DFT results

Compound, Symmetry, System, Method, Remark, Result
hexagonal ScZnSi, P-6m2, using the ScAuSi cell parameters, PBEsol, -, DOS within ~0.4 eV of E_F 0.466 states/eV per atom
monoclinic Pd3As2Se2, C2/m, applied [010]–[001] shear of +1.8%, optB88-vdW, -, DOS within ~0.4 eV of E_F 0.381 states/eV per atom
rhombohedral CoNi3Si8, R-3m, -, LDA, -, DOS within ~0.4 eV of E_F 0.210 states/eV per atom
Ga4Al2N3As3, P3m1, -1% biaxial strain in the (0001) plane, r2SCAN, -, DOS within ~0.4 eV of E_F 0.066 states/eV per atom; strain energy 2.060 meV atom⁻¹; mean in-plane stress (negative in compression) -1.986 GPa
monoclinic Ge9Sn2Si, Cm, -, PBE+D3(BJ), -, DOS within ~0.4 eV of E_F 0.046 states/eV per atom
rhombohedral Lu2Zn17, R-3m, -, WC, -, DOS within ~0.4 eV of E_F 0.245 states/eV per atom
trigonal HfTiNbN3, P-3m1, -, vdW-DF-cx, -, DOS within ~0.4 eV of E_F 0.400 states/eV per atom
tetragonal Cd3Ag2Cu7, P-4m2, using the Au3Ag2Cu7 cell parameters, AM05, doubtful, DOS within ~0.4 eV of E_F 0.302 states/eV per atom
L12 Pt3Mn, -, spin-unpolarized, PBEsol, -, DOS within ~0.4 eV of E_F 1.985 states/eV per atom
monoclinic ordered ZrSSe0.5Te0.5, Pm, -, vdW-DF, -, DOS within ~0.4 eV of E_F 0.364 states/eV per atom
trigonal Ge5C7, P3m1, at 4 GPa, LDA, -, DOS within ~0.4 eV of E_F 0.147 states/eV per atom
orthorhombic Fe6Co5Ni, Cmmm, -, PBEsol, -, DOS within ~0.4 eV of E_F 0.947 states/eV per atom; electron spin polarization in an energy window around E_F -66.05 %; largest atomic spin magnetic moment 2.705 μB
orthorhombic Co2Ge, Pnma, -, PW91, -, DOS within ~0.4 eV of E_F 1.014 states/eV per atom; electron spin polarization in an energy window around E_F -18.54 %; largest atomic spin magnetic moment 0.599 μB
LiAg2Sn, P42/mmc, -, PBE+D3, -, DOS within ~0.4 eV of E_F 0.245 states/eV per atom
monoclinic AsP2, C2/m, -, PBE+D3, -, DOS within ~0.4 eV of E_F 0.358 states/eV per atom
NbW3S8, Pmm2, +0.5% biaxial strain in the (010) plane, vdW-DF-C09, doubtful, DOS within ~0.4 eV of E_F 0.228 states/eV per atom
orthorhombic FeGeSi, Fmmm, ε_biax = +1.5% in the (001) plane, LDA, -, DOS within ~0.4 eV of E_F 0.460 states/eV per atom; largest atomic spin magnetic moment 1.275 μB
Pt5Pd2NiSi8, Pm, +2.4% uniaxial strain along [010], PBEsol, -, DOS within ~0.4 eV of E_F 0.274 states/eV per atom
Ag10Cu2Sn3Sb, Pm, -0.8% uniaxial strain along [010], PBE, -, DOS within ~0.4 eV of E_F 0.259 states/eV per atom
orthorhombic WTiS4, Imma, at 5 GPa, r2SCAN+SOC, "doubtful: the average over energy may be far from the value at the Fermi level itself, and can even change the other way", DOS within ~0.4 eV of E_F 0.447 states/eV per atom
trigonal ordered SnSSe0.5Te0.5, P3m1, -, LDA, -, DOS within ~0.4 eV of E_F 0.285 states/eV per atom
rhombohedral CoNi4Si10, R-3m, uniaxial strain ∥ [0001]: +1.5%, r2SCAN+rVV10, -, DOS within ~0.4 eV of E_F 0.218 states/eV per atom
orthorhombic NbZr3O8, Pmm2, -, WC, doubtful, DOS within ~0.4 eV of E_F 0.297 states/eV per atom
tetragonal Y2CuGa8, P4/mmm, uniaxial strain ∥ [100]: +1%, PBEsol, -, DOS within ~0.4 eV of E_F 0.374 states/eV per atom
ZrSn3Te8, P-3m1, -, r2SCAN+rVV10, -, DOS within ~0.4 eV of E_F 0.507 states/eV per atom
hexagonal Nb4C3Si, P63/mmc, applied [0001]–[1-100] shear of +1.2%, PBEsol, -, DOS within ~0.4 eV of E_F 0.435 states/eV per atom; strain energy 1.152 meV atom⁻¹; shearing stress 2.484 GPa
trigonal HfTi2Mo3N6, P3m1, -, LDA, -, DOS within ~0.4 eV of E_F 0.388 states/eV per atom
W2V2SeTe7, P3m1, -, r2SCAN, -, DOS within ~0.4 eV of E_F 0.169 states/eV per atom; electron spin polarization in an energy window around E_F 4.87 %; largest atomic spin magnetic moment 1.178 μB
trigonal AuCuSn2, P-3m1, ε_biax = +1% in the (0001) plane, PBEsol, -, DOS within ~0.4 eV of E_F 0.334 states/eV per atom; strain energy 1.874 meV atom⁻¹; mean in-plane stress (negative in compression) 1.644 GPa
orthorhombic Ni2ZnGa, Pmm2, uniaxial strain ∥ [001]: +1.5%, PBE, -, DOS within ~0.4 eV of E_F 0.521 states/eV per atom; strain energy -0.017 meV atom⁻¹; tension-positive uniaxial stress 0.135 GPa
trigonal NbWSe4, P-3m1, -, PBEsol, -, DOS within ~0.4 eV of E_F 0.386 states/eV per atom
monoclinic ordered Zr0.5Ti0.5Nb2N3, C2, at 9 GPa, PBEsol, -, DOS within ~0.4 eV of E_F 0.390 states/eV per atom